| Formula | System | Functional | Remark | Result |
|---|---|---|---|---|
| wurtzite-type Al$_{0.83}$Sc$_{0.17}$N with charge-balanced vacancy concentrations of 2.08% on the cation sublattice and 2.08% on the N sublattice | stress-free, one quasi-random Al39Sc8N47 cell | r²SCAN+rVV10 | - | mean BEC of Al perpendicular to c 2.57 e; mean BEC of Al along c 2.69 e; mean BEC of Sc perpendicular to c 3.00 e; mean BEC of Sc along c 3.32 e; mean BEC of N perpendicular to c -2.64 e; mean BEC of N along c -2.80 e |
| wurtzite Al$_{0.67}$Sc$_{0.33}$N with 16.7% Y on the cation sublattice | (0001) film at +3% biaxial strain, one quasi-random Al24Sc16Y8N48 cell | r²SCAN+rVV10 | - | mean BEC of Al perpendicular to c 2.70 e; mean BEC of Al along c 2.86 e; mean BEC of Sc perpendicular to c 3.01 e; mean BEC of Sc along c 3.46 e; mean BEC of Y perpendicular to c 3.19 e; mean BEC of Y along c 3.60 e |
| wurtzite AlN with La on 4.17% of the cation sites | stress-free, one quasi-random Al46La2N48 cell | r²SCAN+rVV10 | - | mean BEC of Al perpendicular to c 2.55 e; mean BEC of Al along c 2.70 e; mean BEC of La perpendicular to c 3.83 e; mean BEC of La along c 3.90 e; mean BEC of N perpendicular to c -2.61 e; mean BEC of N along c -2.75 e |
| wurtzite AlN with Lu on 8.33% of the cation sites | (0001) film at 0% biaxial strain, one quasi-random Al44Lu4N48 cell | r²SCAN+rVV10 | - | mean BEC of Al perpendicular to c 2.56 e; mean BEC of Al along c 2.71 e; mean BEC of Lu perpendicular to c 2.82 e; mean BEC of Lu along c 3.09 e; mean BEC of N perpendicular to c -2.58 e; mean BEC of N along c -2.74 e |
| wurtzite AlN with 8.33% Sc on the cation sublattice | (0001) film at -2% biaxial strain, one quasi-random Al44Sc4N48 cell | r²SCAN+rVV10 | - | mean BEC of Al perpendicular to c 2.55 e; mean BEC of Al along c 2.69 e; mean BEC of Sc perpendicular to c 2.98 e; mean BEC of Sc along c 3.11 e; mean BEC of N perpendicular to c -2.58 e; mean BEC of N along c -2.72 e |
| wurtzite Al$_{0.75}$Sc$_{0.25}$N with 2.08% In on the cation sublattice | stress-free, one quasi-random Al35Sc12InN48 cell | r²SCAN+rVV10 | - | mean BEC of Al perpendicular to c 2.61 e; mean BEC of Al along c 2.73 e; mean BEC of Sc perpendicular to c 2.98 e; mean BEC of Sc along c 3.24 e; mean BEC of In perpendicular to c 2.68 e; mean BEC of In along c 2.76 e |
| monoclinic (P21/c) ZrO2 with Al on 3.12% of the cation sites, Sc on 3.12% of the cation sites and compensating vacancies on 1.56% of the O sites | stress-free, one quasi-random Zr30AlScO63 cell | r²SCAN+rVV10 | - | mean Z* of Al 3.34 e; mean Z* of Zr 5.26 e; mean Z* of Sc 3.98 e; mean Z* of O -2.62 e |
| wurtzite Al0.83Sc0.17N with O on 12.5% of the anion sites and compensating vacancies on 4.17% of the cation sites | stress-free, one quasi-random Al38Sc8N42O6 cell | r²SCAN+rVV10 | - | mean BEC of Al perpendicular to c 2.58 e; mean BEC of Al along c 2.70 e; mean BEC of Sc perpendicular to c 2.99 e; mean BEC of Sc along c 3.35 e; mean BEC of N perpendicular to c -2.60 e; mean BEC of N along c -2.73 e |
| polar orthorhombic HfO$_{2}$ (space group 29) with cation-site Al at 12.5% and compensating O vacancies on 3.12% of the O sublattice | (001) film at -2% biaxial strain, one quasi-random Hf28Al4O62 cell | r²SCAN+rVV10 | a more distorted form of the stress-free polar phase is lower | mean Z* of Al 3.30 e; mean Z* of Hf 5.11 e; mean Z* of O -2.52 e |
| polar Pca2₁ phase of ZrO$_{2}$ with 6.25 cat.% Al and 3.12 cat.% W | stress-free, one quasi-random Zr29Al2WO64 cell | r²SCAN+rVV10 | - | mean Z* of Al 3.47 e; mean Z* of Zr 5.36 e; mean Z* of W 6.90 e; mean Z* of O -2.64 e |
| wurtzite AlN with Mg on 16.7% of the cation sites and Hf on 16.7% of the cation sites | (0001) film at -3% biaxial strain, one quasi-random Al32Mg8Hf8N48 cell | r²SCAN+rVV10 | - | mean BEC of Al perpendicular to c 2.59 e; mean BEC of Al along c 2.71 e; mean BEC of Mg perpendicular to c 1.84 e; mean BEC of Mg along c 1.98 e; mean BEC of Hf perpendicular to c 3.60 e; mean BEC of Hf along c 3.81 e |
| tetragonal P42/nmc HfO$_{2}$ co-doped with Al on 6.25% of cation sites and F on 3.12% of anion sites | stress-free, one quasi-random Hf30Al2O62F2 cell | r²SCAN+rVV10 | the cell is held, and may deform if free | mean Z* of Al 3.23 e; mean Z* of Hf 5.19 e; mean Z* of O -2.57 e; mean Z* of F -1.51 e |
| polar Pca2₁ phase of HfO$_{2}$ with 3.12 cat.% Al and 3.12 cat.% Nb | stress-free, one quasi-random Hf30AlNbO64 cell | r²SCAN+rVV10 | - | mean Z* of Al 3.50 e; mean Z* of Hf 5.20 e; mean Z* of Nb 6.19 e; mean Z* of O -2.59 e |
| AlN (wurtzite), Be content 12.5% and Si content 12.5% of cation sites | stress-free, one quasi-random Al36Be6Si6N48 cell | r²SCAN+rVV10 | - | mean BEC of Al perpendicular to c 2.55 e; mean BEC of Al along c 2.72 e; mean BEC of Si perpendicular to c 3.09 e; mean BEC of Si along c 3.27 e; mean BEC of Be perpendicular to c 1.79 e; mean BEC of Be along c 1.84 e |
| wurtzite Al0.75Sc0.25N with As on 4.17% of the anion sites | stress-free, one quasi-random Al36Sc12N46As2 cell | r²SCAN+rVV10 | - | mean BEC of Al perpendicular to c 2.64 e; mean BEC of Al along c 2.70 e; mean BEC of Sc perpendicular to c 3.02 e; mean BEC of Sc along c 3.46 e; mean BEC of N perpendicular to c -2.77 e; mean BEC of N along c -2.91 e |
| Al$_{0.75}$Sc$_{0.25}$N (wurtzite), Ca content 4.17% and Zr content 4.17% of cation sites | stress-free, one quasi-random Al32Sc12Zr2Ca2N48 cell | r²SCAN+rVV10 | - | mean BEC of Al perpendicular to c 2.63 e; mean BEC of Al along c 2.76 e; mean BEC of Zr perpendicular to c 3.89 e; mean BEC of Zr along c 4.28 e; mean BEC of Sc perpendicular to c 3.02 e; mean BEC of Sc along c 3.28 e |